Computed values

According to DFT (PBE), Li2PtOsO6 in R-3, No. 148 (-2% (0001) biaxial strain) has an electronic density of states near the Fermi level (within about 0.2 eV) of 0.415 states/eV per atom, an elastic strain energy of 6.219 meV per atom and a mean in-plane normal stress in the tension-positive convention of -4.574 GPa. According to WC, L12 Fe3Ga in Pm-3m, No. 221 (+1.5% strain applied along the [001] axis) has an electronic density of states near the Fermi level (within about 0.2 eV) of 0.541 states/eV per atom, an avg. Fermi velocity v_F of 2.626 10⁵ m/s, a spin polarisation in the vicinity of the Fermi level of -4.07 % and a largest single-site spin moment (m_max) of 2.334 μ_B. Measurements on unstrained Fe3Ga (Fm-3m) find an ordered moment of 2.18 μB (for Fe, 298 K, site D). According to DFT (PBE), NiIrGe in P4/nmm, No. 129 has an electronic density of states near the Fermi level (within about 0.2 eV) of 0.885 states/eV per atom. According to DFT (PBE), IrNi3Ge2Si2 in Pm, No. 6 has an electronic density of states near the Fermi level (within about 0.2 eV) of 0.299 states/eV per atom. At the PBE+D3(BJ) level, HfSnP2I2 in Pm, No. 6 (-3% biaxial strain in (100), no Poisson relaxation) shows an electronic density of states near the Fermi level (within about 0.2 eV) of 0.308 states/eV per atom, an elastic strain energy of 14.36 meV per atom and a mean in-plane normal stress in the tension-positive convention of -3.001 GPa. According to PW91, Ag2PtNi in P3m1 has an electronic density of states near the Fermi level (within about 0.2 eV) of 1.000 states/eV per atom, an avg. Fermi velocity v_F of 3.132 10⁵ m/s, a spin polarisation in the vicinity of the Fermi level of -59.72 % and a largest single-site spin moment (m_max) of 0.704 μ_B. At the DFT (PBEsol) level, CoNi3GeSi3 in Pm, No. 6 (pressurized to 3 GPa) shows an electronic density of states near the Fermi level (within about 0.2 eV) of 0.270 states/eV per atom. At the DFT (PBE) level, Bi2RuFeO6 in R3 (+1.6% uniaxial strain along [0001]) shows an electronic density of states near the Fermi level (within about 0.2 eV) of 0.668 states/eV per atom, a spin polarisation in the vicinity of the Fermi level of 1.14 %, a largest single-site spin moment (m_max) of 3.682 μ_B, an elastic strain energy of 0.536 meV per atom and an axial stress under uniaxial loading (tensile positive) of 1.045 GPa. According to DFT (PBE), tetragonal WSi2 (-1.2% strain applied along the [001] axis) has an electronic density of states near the Fermi level (within about 0.2 eV) of 0.083 states/eV per atom, an elastic strain energy of 3.502 meV per atom and an axial stress under uniaxial loading (tensile positive) of -6.409 GPa. According to LAK, VTaO4 in I-4m2 (-3% biaxial strain in the (110) plane, other dimensions held) has an electronic density of states near the Fermi level (within about 0.2 eV) of 0.075 states/eV per atom, a spin polarisation in the vicinity of the Fermi level of 98.47 %, a largest single-site spin moment (m_max) of 1.862 μ_B, an elastic strain energy of 33.23 meV per atom and a mean in-plane normal stress in the tension-positive convention of -13.36 GPa. According to DFT (PBEsol), BaPbNb2O6 in P4/mmm, No. 123 has an electronic density of states near the Fermi level (within about 0.2 eV) of 0.292 states/eV per atom. At the DFT (PBE) level, InSbPAs in Pmm2, No. 25 (constrained to the InGaPAs lattice) shows an electronic density of states near the Fermi level (within about 0.2 eV) of 0.483 states/eV per atom. According to DFT (PBE), CuBiS3 in R-3c, No. 167 (pressurized to 6 GPa) (remark: doubtful) has an electronic density of states near the Fermi level (within about 0.2 eV) of 0.361 states/eV per atom. According to rSCAN, Sc2PBr in P4/mmm, No. 123 has an electronic density of states near the Fermi level (within about 0.2 eV) of 1.147 states/eV per atom and an avg. Fermi velocity v_F of 2.738 10⁵ m/s. According to optB88-vdW, RuCoNiSi6 in P3m1, No. 156 (+1.5% (0001) biaxial strain) has an electronic density of states near the Fermi level (within about 0.2 eV) of 0.384 states/eV per atom. According to DFT (LDA), ZrNi4Zn in F-43m, No. 216 (+0.8% strain applied along the [001] axis) has an electronic density of states near the Fermi level (within about 0.2 eV) of 0.582 states/eV per atom, an elastic strain energy of 0.492 meV per atom and an axial stress under uniaxial loading (tensile positive) of 1.472 GPa. According to DFT (r2SCAN), ordered Sn0.5Si0.125Ge0.375 in P3m1, No. 156 (+3.6% [0001]/[11-20] shear strain) has an electronic density of states near the Fermi level (within about 0.2 eV) of 0.019 states/eV per atom. At the DFT (r2SCAN) level, Sn2ZnS3 in P-3m1 (remark: doubtful) shows an electronic density of states near the Fermi level (within about 0.2 eV) of 0.038 states/eV per atom. At the DFT (PBE) level, W3Mo in P2/m shows an electronic density of states near the Fermi level (within about 0.2 eV) of 0.469 states/eV per atom and an avg. Fermi velocity v_F of 7.565 10⁵ m/s. At the DFT (PBEsol) level, ordered In0.75Ga0.25Se in Cmmm, No. 65 shows an electronic density of states near the Fermi level (within about 0.2 eV) of 0.384 states/eV per atom. At the DFT (r2SCAN) level, ordered GaP0.2Sb0.8 in P4/mmm, No. 123 (pressurized to 6 GPa) (remark: doubtful) shows an electronic density of states near the Fermi level (within about 0.2 eV) of 0.390 states/eV per atom. At the LAK level, Pb2CGe in P3m1, No. 156 shows an electronic density of states near the Fermi level (within about 0.2 eV) of 0.260 states/eV per atom. At the DFT (PBEsol) level, BaMnPAs in I4/mmm (+0.8% biaxial strain in the (110) plane) (remark: doubtful) shows an electronic density of states near the Fermi level (within about 0.2 eV) of 0.399 states/eV per atom and an elastic strain energy of 1.159 meV per atom. At the DFT (r2SCAN) level, HfSnS4 in Cmmm, No. 65 (-0.8% (001) biaxial strain) shows an electronic density of states near the Fermi level (within about 0.2 eV) of 0.038 states/eV per atom, an elastic strain energy of 1.271 meV per atom and a mean in-plane normal stress in the tension-positive convention of -1.051 GPa.